1. H-terminated Si(111) (one H per surface Si atom), reaction Si-H* + ZrCl4 → Si-ZrCl3* + HCl (ligand exchange on a hydrogen-ended surface), A_cell = 1.15 nm²: transition-state theory on HSE06-D3(BJ)//r2SCAN+rVV10 with a ωB97M-V cluster correction (remark: not checked against measurements) decadic logarithm of the rate of passage over the barrier (s⁻¹ per empty site) starting from gas at 1 Torr and 100 °C -20.5, decadic logarithm of the rate of passage over the barrier (s⁻¹ per empty site) starting from gas at 1 Torr and 200 °C -15.8, decadic logarithm of the rate of passage over the barrier (s⁻¹ per empty site) starting from gas at 1 Torr and 300 °C -12.8, decadic logarithm of the rate of passage over the barrier (s⁻¹ per empty site) starting from gas at 1 Torr and 400 °C -10.6, log10 k for the surface reaction of the adsorbed reactant (k in s⁻¹, 100 °C) -15.8, log10 k for the surface reaction of the adsorbed reactant (k in s⁻¹, 200 °C) -9.8
2. reaction Ni(Me-amd)2* + H* → Ni(Me-amd)* + HMe-amd* on Si-terminated NiSi2(111), HMe-amd: N,N'-dimethylacetamidine, Me-amd: N,N'-dimethylacetamidinate: harmonic transition-state theory on rev-vdW-DF2 (remark: this method missed its lab check on barriers; the saddle is only one stage's, and another may be higher; DFT didn't follow the whole path) 200 °C forward rate constant per site at unit coverages, log10(k/s⁻¹) -0.1, 300 °C forward rate constant per site at unit coverages, log10(k/s⁻¹) 2.2, 400 °C forward rate constant per site at unit coverages, log10(k/s⁻¹) 3.8, log10 of the backward rate constant in site⁻¹ s⁻¹ at 300 °C and unit coverages -3.5
3. the reaction CH3OH* → CH3* + OH* on Rh(111): harmonic transition-state theory on optB88-vdW//rev-vdW-DF2 (remark: the same calculation in rev-vdW-DF2 missed its lab check on barriers) base-10 logarithm of the forward reaction rate constant in s⁻¹ at 200 °C -5.7, base-10 logarithm of the forward reaction rate constant in s⁻¹ at 300 °C -2.4, base-10 logarithm of the forward reaction rate constant in s⁻¹ at 400 °C -0.1, log10 of the backward rate constant in site⁻¹ s⁻¹ at 300 °C and unit coverages -3.8, log10 of the reactive sticking coefficient at 300 °C -12.8
4. gas-phase dissociative electron attachment e⁻ + IrCp(CO)(SMe2) → IrCp(CO)⁻ + Me2S: PBE0-D3(BJ)//ωB97X-D3(BJ) (remark: not checked against measurements) thermochemical threshold Eth(0 K) 0.64 eV
5. an O vacancy near the interface of SiO2 on Si(110), 0.6 Å into the amorphous SiO2 from interface 2, at a site bonded to 2 Si: r²SCAN (remark: one site in one model; not converged with the cell's size; the same calculation in HSE06 missed its lab check) effective Hubbard correlation energy U of the defect at charge +1 -2.51 eV
6. a-SiCN:H with 39 at.% H (modeled as Si36N22C28H54), reaction Si-C + HCl → Si-Cl + H-C of one molecule with one Si-C bond, one representative site, still adsorbate-free, r(Si–C) = 1.87 Å, first shell of attacked Si: 1 N + 3 C, of leaving C: 2 H + 2 Si, at 105°, 113° and 117° from the C–Si bond: r2SCAN+rVV10 (remark: the glass is a bond-switching model) Bader charge on the attacked Si atom 2.86 e, Bader charge q(C) of the leaving atom -1.46 e
7. Ti(CH3CH(CH2)CH3)Cl3* dissociation to TiCl3* and CH3CH(CH2)CH3* on Al-terminated Al3Ti(110): rev-vdW-DF2 (remark: this method missed its lab check) intrinsic activation energy of the surface step, from the adsorbed reactant 0.58 eV
8. substrate-free ZrO2 film 5 cation layers thick, cut parallel to the (111) plane of the cubic Fm-3m crystal, at -1.5% biaxial strain, bare, held to its symmetry: r2SCAN+rVV10 (remark: not checked against measurements; keeps its phase only while its symmetry is held) mean effective coordination number CN_eff for cation plane 1 from the top surface and its counterpart from the bottom surface 7.0, mean effective coordination number CN_eff for cation plane 2 from the top surface and its counterpart from the bottom surface 8.0, mean effective coordination number CN_eff for cation plane 3 from the top surface and its counterpart from the bottom surface 8.0
9. rutile-type TiO2 with 1 Sn substituted for Ti per 8 formula units, stress-free, space group C2/m, the ideal rutile cell's axes a ≤ b, single domain at 0 K and fixed strain: DFT-LDA (remark: the same calculation in r2SCAN+rVV10 missed its lab check; undoped rutile TiO2 comes out much too soft) average static dielectric constant 340, static k-value in the a direction 412, static dielectric constant along b 412, static permittivity parallel to the c axis 195
10. Al3Nb [I4/mmm], randomly placed Nb atoms on Al sites, D022 structure, 12.0 per 100 lattice sites, or 16% of the Al sites: GGA-PBEsol shortest Nb–Nb distance 2.55 Å, minimum interatomic distance r_min for Nb-Al pairs 2.65 Å, shortest Al–Al distance 2.67 Å
11. near-interface H interstitial in Si3N4/Si(001), 7.2 Å into Si from interface 1, 2 Si bonds at q = +1, 1 Si bonds at q = -1: TASK (remark: one site in one model; the same calculation in HSE06 missed its lab check) +1/-1 CTL with respect to the VBM of Si 0.62 eV
12. C-decorated Σ3 (111)[1-10] STGB of BCC Mo, 1.45 solutes per nm² of boundary: RPBE (remark: the same calculation in r2SCAN missed its lab check) ΔE_seg of the lowest-energy segregation site vs. the most stable bulk Mo site (negative = favourable) -2.22 eV
13. the reaction Al(CH3CH(CH2)CH3)(acac)* → Al(acac)* + CH3CH(CH2)CH3* on Al/Co-terminated CoAl(110), acac: acetylacetonate: RPBE//rev-vdW-DF2 (remark: the program warned about an electronic state; an earlier saddle may be higher) intrinsic activation energy of the surface step, from the adsorbed reactant 0.07 eV
14. the reaction Hf(NH2)Cl* → HfCl* + NH2* on Hf/N-terminated HfN(100): harmonic transition-state theory on rev-vdW-DF2 (remark: this method missed its lab check on barriers; the program warned about an electronic state) base-10 logarithm of the forward reaction rate constant in s⁻¹ at 200 °C -3.8, base-10 logarithm of the forward reaction rate constant in s⁻¹ at 300 °C -0.9, base-10 logarithm of the forward reaction rate constant in s⁻¹ at 400 °C 1.2, log10 of the backward rate constant in site⁻¹ s⁻¹ at 300 °C and unit coverages 12.2
15. PH3 adsorbed on amorphous Si3N4 with 4.3 NH2 and 4.3 NH per nm², adsorbed as the whole molecule, 0.86 per square nanometre: r2SCAN+rVV10 (remark: one small patch, and a learned potential made the glass; the surface is metastable, as it has a lower form) d_min(P_ads···N_surf), nonbonded 3.05 Å, largest adsorption-induced change in P-H bond length 0.012 Å
16. gaseous ZnMe(nBu), name: butyl(methyl)zinc: ωB97X-D3(BJ) ZPVE 4.288 eV
17. Ru(cyclo[C(C(CH3)2)CHCHC(CH3)CHCH]) adsorbed on Ru(10-11): RPBE//rev-vdW-DF2 (remark: the same calculation in rev-vdW-DF2 missed its lab check) formation energy (reference species: Ru(s), CH4(g), H2(g)) 10.48 eV
18. MoO2(HCl)(NH2)Cl adsorbed on Mo/N-terminated β-Mo2N(001): rev-vdW-DF2 (remark: some starts fell apart, so it may be short-lived) Bader charge on the adsorbate (net) -1.45 e, change in work function due to adsorption of one adsorbate per 1.08 nm² 0.20 eV, highest harmonic vibrational frequency of the adsorbate 3449 cm^-1
19. isolated system of two neutral yttrium atoms, b = 0 trajectory on the lowest electronic state found, as a function of relative translational energy: scalar-relativistic LDA (remark: not checked against measurements) turning-point distance for a collision energy of 1 eV 1.980 Å, turning-point distance for a collision energy of 3 eV 1.881 Å, turning-point distance for a collision energy of 10 eV 1.691 Å, turning-point distance for a collision energy of 30 eV 1.454 Å, turning-point distance for a collision energy of 100 eV 1.168 Å, turning-point distance for a collision energy of 300 eV 0.905 Å
20. OH-terminated α-Al2O3(0001) with 15.3 bridging OH nm⁻², band of the Al-O stretch of OH bonded to two Al and Hf (mixed with the motion of the slab's own bonds; skeletal bend at Al bonded to six O; one mode per cell) at the reacting site before the step O-HfCl3* + H2O → O-HfCl2(OH)* + HCl (earlier: HfCl4 binds at O-H and loses Cl as HCl), 1.4 nm² per periodic cell: GGA-PBEsol (remark: not checked against measurements; less sure, as it couples to atoms that were held) surface-normal component of the infrared intensity per cell 11 km/mol
21. monoclinic hafnium oxide, point defect Co(i), charge +3, spin 1, about Ci symmetry, nucleus: Hf with 7 O at 2.01 to 2.30 Å, 4.72 Å from the atom with the most spin, mean of 2 alike: HSE (remark: hardly checked against measurements for such a metal; the isotropic part lacks core polarization) hafnium-177 hyperfine interaction tensor eigenvalue closest to zero 0.60 MHz, ¹⁷⁷Hf HFC principal value Aii (second largest in magnitude) 0.63 MHz, principal component of A(¹⁷⁷Hf) with the largest absolute value 1.62 MHz
22. gas-phase dissociation ZnCl(hfac) → ZnCl + hfac, hfac: hexafluoroacetylacetonato: B2GP-PLYP-D3(BJ)//ωB97X-D3(BJ) (remark: not checked against measurements) BDE at 0 K 4.44 eV
23. C6* chain cleavage to CCCC* and C2* over Al/Sc-terminated Al3Sc(111), chain-C6: a chain of bare carbon atoms: harmonic transition-state theory on RPBE//rev-vdW-DF2 base-10 logarithm of the forward reaction rate constant in s⁻¹ at 200 °C -2.9, base-10 logarithm of the forward reaction rate constant in s⁻¹ at 300 °C -0.1, base-10 logarithm of the forward reaction rate constant in s⁻¹ at 400 °C 1.8
24. aqueous [Ir(NH3)6]⁴⁺, octahedral, doublet: ωB97M-V/SMD//B3LYP-D4 with no outer waters lowest Wiberg bond order from Ir to ammonia 0.47, highest Wiberg bond order from Ir to ammonia 0.48